First-principles data

PBEsol predicts that Ce2Ru2Zn (space group Immm) has a formation energy of -0.3 eV per atom. MACE-MPA-0 (machine-learned potential) gives LuAs2O4Cl (space group P4/mmm) a formation energy of -1.9 eV per atom. PBEsol gives LiMgAuSe2 (space group Pccm) a formation energy of -0.8 eV per atom. PET-OMAD-S (machine-learned potential) predicts that B4As3P (space group Cm) has a formation energy of -0.1 eV per atom. MACE-MPA-0 (machine-learned potential) gives SrCdSn2O6 (space group R3) a formation energy of -2.0 eV per atom. PBEsol gives NbNiCuIn (space group F-43m) a formation energy of -0.1 eV per atom. WC gives AuSbS (space group Pmn2_1) (remark: doubtful: it includes the strain energy of another functional's geometry) a formation energy of -0.1 eV per atom. r2SCAN predicts that SiGe5Sb8 (space group Cc) has a formation energy of 0.2 eV per atom. HSE06 gives Ca4Ag3AuSb4 (space group Imm2) a formation energy of -0.8 eV per atom. r2SCAN predicts that Ta2MoCO2 (space group Pm) has a formation energy of -1.2 eV per atom. rev-vdW-DF2 predicts that HfZr2Ir6Pt3 (space group C2/m) (remark: doubtful: it includes the strain energy of another functional's geometry) has a formation energy of -0.9 eV per atom. MACE-MPA-0 (machine-learned potential) gives NaIn2I3 (space group Immm) a formation energy of -0.9 eV per atom.